Simulation summary

Formula & Symmetry & Functional & Remark & Mean electron effective mass [m_e] \\
\hline
monoclinic GaIn$_2$AlTe$_2$SeS & Cm, monoclinic & rVV10 & - & 0.12 \\
Ga4P2AsSb & Pmm2 & DFT (r2SCAN) & - & 0.11 \\
orthorhombic scandium indium nitride (ScInN$_2$) & Pmn2$_1$, orthorhombic & DFT (r2SCAN) & - & 0.35 \\
trigonal Be$_6$Te$_5$O & P31m, trigonal & DFT-PBEsol & - & 0.39 \\
KVOBr3Cl & P1 & DFT (r2SCAN) & doubtful & 3.28 \\
monoclinic scandium titanium oxide (Sc$_4$TiO$_8$) & C2/m, monoclinic & DFT-PBEsol & doubtful & 3.90 \\
tetragonal PtTl$_2$Br$_5$Cl & I4mm, tetragonal & DFT-PBEsol & - & 0.40 \\
ScInCaSe3 & Cmcm & hybrid DFT (HSE06) & - & 0.58 \\
monoclinic strontium calcium cadmium telluride (SrCa$_4$CdTe$_6$) & C2/m, monoclinic & DFT (r2SCAN) & - & 1.01 \\
monoclinic SnZnLi$_2$Se$_2$Te$_2$ & C2, monoclinic & DFT (LDA) & doubtful & 0.13 \\
K2MgGeS4 & I-42m & MS-B86bl & - & 0.90 \\
GaBiSe & P21/m & v2-sregTM & doubtful & 0.54 \\